With DFT-r2SCAN, we obtain for WTiZnBa$_3$O$_9$ (P6$_3$mc) (600 K) a lattice thermal conductivity (a) of 1.5 W/(m K), a lattice thermal conductivity (b) of 1.5 W/(m K) and a lattice thermal conductivity (c) of 1.6 W/(m K). With r2SCAN+rVV10, we obtain for MgCa$_2$SbAs (Cmc2$_1$) (600 K) a lattice thermal conductivity (a) of 2.0 W/(m K), a lattice thermal conductivity (b) of 1.2 W/(m K) and a lattice thermal conductivity (c) of 1.4 W/(m K). With DFT-r2SCAN, we obtain for SnHfCa$_2$O$_6$ (P2$_1$/c) (600 K) a lattice thermal conductivity (a) of 3.1 W/(m K), a lattice thermal conductivity (b) of 3.0 W/(m K) and a lattice thermal conductivity (c) of 3.1 W/(m K). Calculations on Cu2CoSnS4 (I-42m) (at 600 K) with DFT-r2SCAN yield a lattice thermal conductivity (a) of 4.5 W/(m K), a lattice thermal conductivity (b) of 4.5 W/(m K) and a lattice thermal conductivity (c) of 4.1 W/(m K). With DFT-r2SCAN, we obtain for InAg$_2$BS$_4$ (I$\bar{4}$) (300 K) a lattice thermal conductivity (a) of 0.72 W/(m K), a lattice thermal conductivity (b) of 0.72 W/(m K) and a lattice thermal conductivity (c) of 0.49 W/(m K). Calculations on PdP$_2$O$_6$ (Pmna) (300 K) with DFT-r2SCAN yield a lattice thermal conductivity (a) of 11 W/(m K), a lattice thermal conductivity (b) of 22 W/(m K) and a lattice thermal conductivity (c) of 13 W/(m K). Calculations on VCrSc$_2$O$_6$ (R3) (600 K) with r2SCAN+U yield a lattice thermal conductivity of 6.6 W/(m K), an isotopically pure lattice thermal conductivity of 6.6 W/(m K), a lattice thermal conductivity in 100 nm grains of 5.2 W/(m K), a lattice thermal diffusivity of 1.8 mm²/s, an isochoric heat capacity of 3.58 MJ/(m³ K) and a heat capacity weighted anharmonic linewidth percent of frequency of 2.9. Calculations on ordered Cd$_{0.125}$Zn$_{0.875}$Se (F$\bar{4}$3m) (300 K) with DFT-r2SCAN yield a lattice thermal conductivity of 9.2 W/(m K), an isotopically pure lattice thermal conductivity of 9.6 W/(m K), a lattice thermal conductivity in 100 nm grains of 4.5 W/(m K), a lattice thermal diffusivity of 5.5 mm²/s, an isochoric heat capacity of 1.68 MJ/(m³ K) and a heat capacity weighted anharmonic linewidth percent of frequency of 1.2. Calculations on BiYS$_3$ (P2$_1$/m) (300 K) with r2SCAN+rVV10 yield a lattice thermal conductivity of 3.6 W/(m K), an isotopically pure lattice thermal conductivity of 3.6 W/(m K), a lattice thermal conductivity in 100 nm grains of 2.2 W/(m K), a lattice thermal diffusivity of 2.4 mm²/s, an isochoric heat capacity of 1.50 MJ/(m³ K) and a heat capacity weighted anharmonic linewidth percent of frequency of 1.8. With r2SCAN+U, we obtain for tetragonal spinel Cr$_2$FeO$_4$ (600 K) a lattice thermal conductivity (a) of 8.4 W/(m K), a lattice thermal conductivity (b) of 8.4 W/(m K) and a lattice thermal conductivity (c) of 8.2 W/(m K). With r2SCAN+rVV10, we obtain for ScOI (C2/m) (600 K) a lattice thermal conductivity (b) of 3.3 W/(m K). With DFT-r2SCAN, we obtain for SnMnAg$_2$S$_4$ (I$\bar{4}$) (300 K) a lattice thermal conductivity (a) of 0.81 W/(m K), a lattice thermal conductivity (b) of 0.81 W/(m K) and a lattice thermal conductivity (c) of 0.72 W/(m K).